Compound & Case & Functional & Remark & Shortest bond length O-Al [Å] & Longest bond length O-Al [Å] \\
\hline
clean amorphous Al₂O₃ & surface O atom (bonded to 2 Al; 0.9 Å below the surface's top heavy atom) & r²SCAN+rVV10 & one small patch, and a learned potential made the glass & 1.68 & 1.69 \\